Calculated properties

compound; functional; remark; log10 of an upper bound on the high-pressure rate constant in s⁻¹ (200 °C); log10 of an upper bound on the high-pressure rate constant in s⁻¹ (300 °C); log10 of an upper bound on the high-pressure rate constant in s⁻¹ (400 °C)
gas-phase reaction [IrCl(PF3)2]2 → 2 IrCl(PF3)2; a collision-limit estimate on PBE0-D3(BJ); not checked against measurements; -4.7; -0.5; 2.5